DFT results

cubic ScRhCoGe in F$\bar{4}$3m, pressure: 15 GPa
functional: r2SCAN
volume per atom: 13.2 A^3/atom

YCr2Si2 in I4/mmm, -1% biaxial strain in the (001) plane
functional: r2SCAN
density of electronic states g(E) within roughly 0.2 eV on either side of the Fermi level: 0.390 states/eV per atom
largest on-site spin moment: 2.509 Bohr magnetons

cubic NbS$_2$ (niobium(IV) sulfide) in Pa$\bar{3}$
functional: rev-vdW-DF2
density of electronic states g(E) within roughly 0.4 eV on either side of the Fermi level: 1.025 states/eV per atom
relative energy E$_{rel}$ (reference: R3m structure): 397.2 meV atom⁻¹

trigonal SeS$_2$ (selenium disulphide) in P$\bar{3}$m1
functional: DD-RSH-CAM
computed band gap E$_g$: 0.89 eV